Calculated properties

Calculations on bis(ethylbenzene)molybdenum adsorbed on a full inhibitor layer of (dimethylamino)trimethylsilane (bound by SiMe3(NMe2) + H* → SiC3H9* + C2H7N; 2.8 per nm²), less one molecule per cell, on a-SiO2 with a surface OH coverage of 4.1 per nm² (simulation cell cross-section 1.45 nm²) with optB88-vdW//r2SCAN+rVV10 (remark: not checked against measurements; one patch of a glass that a learned potential made; the slab has a lower form) yield a molecular adsorption energy (negative if bound) of -1.17 eV. Calculations on H2O adsorbed on a full inhibitor layer of hexamethyldisilazane (bound by SiMe3(NHSiMe3) → Si2C6H18N* + ½ H2; 2.0 per nm²) on bare W(110) (1.48 nm² cell) with optB88-vdW//r2SCAN+rVV10 (remark: r2SCAN+rVV10 missed its lab check on layers' densities and losses; includes a rearrangement of the surface; some of the layer's molecules broke further as it was packed) yield a molecular adsorption energy (negative if bound) of -0.64 eV.